First-principles data

| Formula | Symmetry | Case | Functional | Remark | Result |
|---|---|---|---|---|---|
| triclinic V2HgCdO6 | P1 | P1 configuration, 50% heteroatomic pairs | PBEsol | - | enthalpy of formation -1.9 eV atom⁻¹ |
| tetragonal Pb2OSe | P4/nmm | - | HSEsol | - | calculated E_g 1.5 eV |
| tetragonal BiZnNaSb | I4/mmm | - | r2SCAN | - | DOS within ~0.2 eV of E_F 0.387 states/eV per atom; G_VRH 9.74 GPa; polycrystalline Young's modulus (Hill) 26.03 GPa; c11 61.90 GPa; c12 51.03 GPa; c13 12.64 GPa |
| monoclinic HfHg3Se2Br6 | P21/c | - | PET-OMAD-S (machine-learned potential) | - | average volume per atom 30 Å3/atom |
| cubic CoRb3H6 | Fm-3m | +2.4% isotropic strain within the (111) plane | HSE06+BSE | - | median optical excitation energy 7.156 eV |
| cubic elemental tin | Pm-3n | - | r2SCAN | doubtful: the k-mesh, or the interpolation on it, may be too coarse | DOS within ~0.2 eV of E_F 0.570 states/eV per atom |
| tetragonal indium(II) oxide | P41212 | - | PBEsol | - | median optical excitation energy 4.745 eV |
| C18H8S4 | P21/c | - | SevenNet-0+D3(BJ) (machine-learned potential) | - | enthalpy of formation 0.0 eV atom⁻¹ |